First-principles data

crystal  symmetry  case  method  average volume per atom [Å³ per atom]
rhombohedral Ca2GaPt  R3m  -  r2SCAN+rVV10  29
InxGa1−xAs (x = 0.489)  F-43m  random substitutional alloy  r2SCAN+rVV10  25
Ta0.5Ni0.5B  Cmcm  random alloy  r2SCAN  10
CuGaxB1−xSe2 (x = 0.25)  I-42d  random substitutional alloy  r2SCAN  18